Crystal; Space group; System; Theory; Result
beryllium carbide; Fm-3m, #225; -1.5% (001) biaxial strain; PET-OMat-S (machine-learned potential); "strain energy 5.699 meV per atom; average in-plane normal stress (+ tensile, − compressive) -8.942 GPa"
ZnO; F-43m; +2% uniaxial strain along [001], other dimensions held; Tersoff (force field); "strain energy 2.940 meV per atom; stress along the uniaxial loading direction (positive for tension) 4.026 GPa"
α-titanium; -; -2.4% (0001) biaxial strain; GFN1-xTB (tight binding); "strain energy 17.77 meV per atom; average in-plane normal stress (+ tensile, − compressive) -7.120 GPa"
zinc-blende aluminum phosphide; -; +1.2% (001) biaxial strain; PBE+D3; "strain energy 2.344 meV per atom; average in-plane normal stress (+ tensile, − compressive) 1.502 GPa"
2H-tin disulfide; P-3m1, #164; +1% (0001) biaxial strain; LDA; "strain energy 1.939 meV per atom; average in-plane normal stress (+ tensile, − compressive) 1.456 GPa"
fcc gold; -; +3% (110) biaxial strain, out-of-plane dimension fixed; MACE-MPA-0 (machine-learned potential); "strain energy 25.57 meV per atom; average in-plane normal stress (+ tensile, − compressive) 6.893 GPa"
ordered ZnS0.5Se0.5; P3m1, #156; +1.6% (0001) biaxial strain, out-of-plane dimension fixed; PBEsol; "strain energy 4.165 meV per atom; average in-plane normal stress (+ tensile, − compressive) 2.502 GPa"
ordered Cd0.5Zn0.5S; P-4m2, #115; -1.2% (001) biaxial strain; Stillinger-Weber (force field); "strain energy 2.563 meV per atom; average in-plane normal stress (+ tensile, − compressive) -1.548 GPa"
zinc-blende gallium arsenide; F-43m, #216; -3% (001) biaxial strain, out-of-plane dimension fixed; Tersoff (force field); "strain energy 23.56 meV per atom; average in-plane normal stress (+ tensile, − compressive) -5.965 GPa"
rock-salt TiC; Fm-3m; -0.8% biaxial strain in the (001) plane; PET-OMat-S (machine-learned potential); "strain energy 2.327 meV per atom; average in-plane normal stress (+ tensile, − compressive) -4.599 GPa"
cubic sodium sulfide; -; -1.5% (110) biaxial strain; PW91; "strain energy 2.470 meV per atom; average in-plane normal stress (+ tensile, − compressive) -0.912 GPa"
cesium auride; Pm-3m, #221; +1% (001) biaxial strain, out-of-plane dimension fixed; PBEsol+D3(BJ); "strain energy 0.864 meV per atom; average in-plane normal stress (+ tensile, − compressive) 0.429 GPa"
ordered Mg0.5Cd0.5S; P3m1, #156; uniaxially strained by -1.5% along [0001]; PBE+D3(BJ); "strain energy 1.188 meV per atom; stress along the uniaxial loading direction (positive for tension) -0.892 GPa"
ordered In0.5Al0.5N; P3m1, #156; +1.6% (0001) biaxial strain, out-of-plane dimension fixed; AM05; "strain energy 7.181 meV per atom; average in-plane normal stress (+ tensile, − compressive) 5.248 GPa"
NaAlSi; P4/nmm, #129; +1% (001) biaxial strain; PBEsol; "strain energy 1.327 meV per atom; average in-plane normal stress (+ tensile, − compressive) 1.039 GPa"
L12 LaPd3; Pm-3m; -1.2% biaxial strain in the (001) plane; PET-OMAD-S (machine-learned potential); "strain energy 7.860 meV per atom; average in-plane normal stress (+ tensile, − compressive) -5.784 GPa"
PtCu3; Pm-3m, #221; uniaxially strained by +1.2% along [001]; MEAM (force field); "strain energy 0.450 meV per atom; stress along the uniaxial loading direction (positive for tension) 0.963 GPa"
L12 MgAg3; Pm-3m; -2.4% biaxial strain in the (001) plane; EAM (force field); "strain energy 4.095 meV per atom; average in-plane normal stress (+ tensile, − compressive) -1.713 GPa"
rock-salt lithium fluoride; -; +1% (111) biaxial strain; PBEsol; "strain energy 0.397 meV per atom; average in-plane normal stress (+ tensile, − compressive) 1.688 GPa"
Li2CuSb; F-43m, #216; uniaxially strained by +2% along [111]; PET-OMat-S (machine-learned potential); "strain energy 2.190 meV per atom; stress along the uniaxial loading direction (positive for tension) 2.118 GPa"
Ti2AlN MAX phase; -; -1.2% (0001) biaxial strain; PET-OMAD-S (machine-learned potential); "strain energy 3.486 meV per atom; average in-plane normal stress (+ tensile, − compressive) -3.682 GPa"
ordered Si0.5Sn0.5; P-6m2, #187; -0.8% (0001) biaxial strain; PET-OMat-S+D3(BJ) (machine-learned potential); "strain energy 1.562 meV per atom; average in-plane normal stress (+ tensile, − compressive) -1.171 GPa"
strontiofluorite (strontium fluoride); -; -0.75% (110) biaxial strain; WC; "strain energy 0.734 meV per atom; average in-plane normal stress (+ tensile, − compressive) -0.946 GPa"
stishovite (silica); -; uniaxially strained by -1% along [110]; BKS (force field); "strain energy 1.537 meV per atom; stress along the uniaxial loading direction (positive for tension) -6.553 GPa"